Computed values

compound	system	method	remark	result
Au(111)/Cu(111) interface between fcc Au and fcc Cu	stacking from bottom to top, 3:4 coincidence cell, strain ≤ 0.1%, close-packed rows rotated by 30° from one crystal to the next	DFT (PBEsol)	the same calculation in r2SCAN missed its lab check; an idealized interface	work of adhesion between bottom Au and top Cu 2.40 J m⁻²
Ir(C2H4)F5* → IrF5* + C2H4* on Ir(111)	-	harmonic transition-state theory on rev-vdW-DF2	this method missed its lab check on barriers; only an estimate, as no saddle converged	lg(k_fwd/s⁻¹) at 200 °C -5.6; lg(k_fwd/s⁻¹) at 300 °C -1.9; lg(k_fwd/s⁻¹) at 400 °C 0.7; log10 of the reverse rate coefficient in s⁻¹ per surface site at 300 °C, for unit coverages of the reacting species -4.8